Computed values

* pyrite-type magnesium ditelluride, point defect I_{Te}, 1 in 16: PBEsol total magnetic moment per cell 1 Bohr magnetons, max. atomic spin moment ms 0.273 Bohr magnetons